Simulation summary

[DFT (LDA)] Ga4Sb3P (space group P-43m): E_form = -0.15 eV atom⁻¹
[DFT-PBEsol] HfZrSe4 (space group I-4m2): frequency of the lowest Γ-point optical mode (negative values denote imaginary frequencies) = -51.36 cm-1
[PBE+U] ilmenite-type MnSnO3: largest on-site spin moment = 4.599 Bohr magnetons
[DFT-r2SCAN] Ti4Si3Ge (space group P2/m): lattice parameter a = 4.320 Å, lattice parameter b = 3.642 Å, c-axis lattice parameter = 7.575 Å, D_calc = 4.862 g/cm3, mean nearest-neighbour distance = 2.614 Å, conventional-cell β = 93.45 °
[SCAN] HfCoPtSi2 (space group Cmme), at the lattice parameters of HfCoNiSi2: density of states N(E) averaged over approximately E_F ± 0.2 eV = 0.394 states/eV per atom
[DFT-PBEsol] GaSc3N4 (space group P-43m): polycrystalline shear modulus in the Voigt-Reuss-Hill approximation = 45.61 GPa, E_VRH = 124.5 GPa, C11 = 186.2 GPa, C12 = 136.8 GPa, C44 = 68.73 GPa
[DFT-PBEsol] Mg3CdZn4O8 (space group Pm), [001], [010] shear strain component = +1.5% (remark: doubtful: the differences between the cells may be largely numerical noise or rounding): average electron effective mass = 0.21 m0
[DFT-PBEsol] MgTi2P2O10 (space group P2_1/c), [010], [100] shear strain component = +2.25%: mean nearest-neighbour distance = 1.627 Å, shortest bond length from P to its first coordination sphere = 1.534 Å, longest P bond length in the first coordination shell = 1.548 Å